Calculated properties

formula	system	method	remark	result
a-HfO$_{2}$ slab with 6.7 surface OH per nm²	reaction Hf(NMe2)4 → HfC8H24N4(H)* (in which the surface's O-H bond parts, with what it took from the surface in brackets; Hf(NMe2)4 = tetrakis(dimethylamido)hafnium) at a full inhibitor layer of 1-octanethiol (bound by OctSH + OH* → C8H17S* + H2O; 4.2 per nm²), less one molecule per cell,, 1.19 nm² surface unit cell	r²SCAN+rVV10	not checked against measurements; from a constrained structure, not a true saddle; one patch of a glass that a learned potential made; the top may be a constrained point on the way into the layer	transition-state energy (relative to the separated reactants) -0.31 eV; activation barrier (from the adsorbed state) 0.42 eV
bare Ru(0001)	reaction [C2H5S]* + Ru(tmm)(CO)3 → [C2H5S]Ru(tmm)(CO)2* + CO (Ru(tmm)(CO)3 = tricarbonyl(trimethylenemethane)ruthenium) at a full inhibitor layer of diethyl sulfide (bound by Et2S → C2H5S* + C2H5*; 2.5 per nm²), 1.57 nm² cell	r²SCAN+rVV10	not checked against measurements; an unconfirmed saddle	transition-state energy (relative to the separated reactants) 0.42 eV; activation barrier (from the adsorbed state) 1.10 eV
amorphous InGaZnO4 with 6.9 OH per nm²	reaction O-H* + Ru(EtCp)2 → O-Ru(EtCp)* + EtCpH (Ru(EtCp)2 = bis(ethylcyclopentadienyl)ruthenium) at a full inhibitor layer of aniline (bound by aniline + OH* → C6H6N* + H2O; 4.3 per nm²), less one molecule per cell,, 1.16 nm² cell	r²SCAN+rVV10	not checked against measurements; a spectator ligand has slipped on or left its metal; from a constrained structure, not a true saddle; one patch of a glass that a learned potential made; the slab has a lower form	transition-state energy (relative to the separated reactants) 2.62 eV; shift of the transition-state energy by the inhibitor (inhibited less uninhibited surface, each at its best site) 2.00 eV
a-SiO$_{2}$ slab with 4.1 surface OH per nm²	reaction O-[C10H23Si]* + Hf(NMe2)4 → O-Hf(NMe2)3* + [C10H23Si]NMe2 (Hf(NMe2)4 = tetrakis(dimethylamido)hafnium) at a full inhibitor layer of (dimethylamino)dimethyl(octyl)silane (bound by SiMe2(nOct)(NMe2) + H* → SiC10H23* + C2H7N; 2.8 per nm²), 1.45 nm² surface unit cell	HSE06-D3(BJ)//r²SCAN+rVV10	not checked against measurements; one patch of a glass that a learned potential made; the slab has a lower form	transition-state energy (relative to the separated reactants) 2.10 eV; activation barrier (from the adsorbed state) 3.09 eV; reaction energy (from the separated reactants to the adsorbed products) 1.29 eV; reaction energy (from the separated reactants to the separated products) 0.71 eV
clean (111) surface of copper	reaction [C7H5O2]* + HfCl4 → Cl* + [C7H5O2]HfCl3* at a full inhibitor layer of benzoic acid (bound by PhCOOH → C7H5O2* + ½ H2; 5.4 per nm²), less one molecule per cell,, 1.48 nm² surface unit cell	optB88-vdW//r²SCAN+rVV10	not checked against measurements; the top may be a constrained point on the way into the layer	transition-state energy (relative to the separated reactants) 0.64 eV
clean (100)-oriented TiN surface	reaction Ru(cymene)(chd) → Ru(cymene)* + chd* (Ru(cymene)(chd) = (1,3-cyclohexadiene)(p-cymene)ruthenium) at a full inhibitor layer of butanethiol (bound by BuSH → C4H9S* + ½ H2; 5.6 per nm²), less one molecule per cell,, 1.78 nm² surface unit cell	optB88-vdW//r²SCAN+rVV10	not checked against measurements; from a constrained structure, not a true saddle; the reference layer relaxed to a lower form	transition-state energy (relative to the separated reactants) 7.84 eV; activation barrier (from the adsorbed state) 8.78 eV
bare Rh(111)	reaction Ru(EtCp)2 → Ru(EtCp)* + EtCp* (Ru(EtCp)2 = bis(ethylcyclopentadienyl)ruthenium) at a full inhibitor layer of butanethiol (bound by BuSH → C4H9S* + ½ H2; 7.0 per nm²), less one molecule per cell,, 0.99 nm² cell	r²SCAN+rVV10	not checked against measurements; a surface atom is drawn up, over an unknown barrier; from a constrained structure, not a true saddle; r2SCAN+rVV10's magnetism here may be an artefact; the reference layer relaxed to a lower form	transition-state energy (relative to the separated reactants) 5.03 eV; activation barrier (from the adsorbed state) 5.75 eV; shift of the transition-state energy by the inhibitor (inhibited less uninhibited surface, each at its best site) 7.53 eV
Si$_{0.5}$Ge$_{0.5}$(100) with Si–Ge dimers each carrying OH on the Si and H on the Ge, the OH alternating sides along the row	reaction Ge-H* + Ru(EtCp)2 → Ge-Ru(EtCp)* + EtCpH (Ru(EtCp)2 = bis(ethylcyclopentadienyl)ruthenium) at a full inhibitor layer of (dimethylamino)trimethylsilane (bound by SiMe3(NMe2) + H* → SiC3H9* + C2H7N; 3.3 per nm²), 1.22 nm² surface unit cell	HSE06-D3(BJ)//r²SCAN+rVV10	not checked against measurements; a structure isn't fully relaxed; from a constrained structure, not a true saddle; one random arrangement of the alloy	transition-state energy (relative to the separated reactants) 6.04 eV; activation barrier (from the adsorbed state) 6.62 eV; shift of the transition-state energy by the inhibitor (inhibited less uninhibited surface, each at its best site) 4.92 eV
W(110) + (2×1)-O(3-fold hollow) at θ = 1/2	reaction Hf(NMe2)4 → Hf(NMe2)3* + NMe2* (Hf(NMe2)4 = tetrakis(dimethylamido)hafnium) at a full inhibitor layer of butanethiol (bound by BuSH → C4H9S* + ½ H2; 5.3 per nm²), 1.70 nm² surface unit cell	optB88-vdW//r²SCAN+rVV10	not checked against measurements; from a constrained structure, not a true saddle	transition-state energy (relative to the separated reactants) 5.38 eV; activation barrier (from the adsorbed state) 6.21 eV
clean (110)-oriented NiAl surface	reaction MoO2Cl2 → MoO2Cl* + Cl* at a full inhibitor layer of aniline (bound by aniline → C6H6N* + ½ H2; 4.3 per nm²), 0.92 nm² surface unit cell	rev-vdW-DF2//r²SCAN+rVV10	not checked against measurements; from a constrained structure, not a true saddle; the inhibitors move aside, over an unknown barrier; the top may be a constrained point on the way into the layer	transition-state energy (relative to the separated reactants) 1.31 eV; shift of the transition-state energy by the inhibitor (inhibited less uninhibited surface, each at its best site) 3.49 eV
bare Mo(110)	reaction MoCl5 → MoCl4* + Cl* at a full inhibitor layer of butyltrihydroxysilane (bound by Si(nBu)(OH)3 → SiC4H11O3* + ½ H2; 5.2 per nm²), 1.54 nm² cell	r²SCAN+rVV10	not checked against measurements; includes a rearrangement of the surface; the inhibitors move aside, over an unknown barrier; the reference layer relaxed to a lower form; the top may be a constrained point on the way into the layer	transition-state energy (relative to the separated reactants) 1.20 eV
bare Ir(111)	reaction Ru(EtCp)2 → Ru(EtCp)* + EtCp* (Ru(EtCp)2 = bis(ethylcyclopentadienyl)ruthenium) at a full inhibitor layer of (dimethylamino)trimethylsilane (bound by SiMe3(NMe2) → SiC5H14N* + ½ H2; 1.9 per nm²), less one molecule per cell,, 1.59 nm² cell	r²SCAN+rVV10	not checked against measurements; from a constrained structure, not a true saddle	transition-state energy (relative to the separated reactants) -1.19 eV; activation barrier (from the adsorbed state) 0.14 eV; shift of the transition-state energy by the inhibitor (inhibited less uninhibited surface, each at its best site) 1.21 eV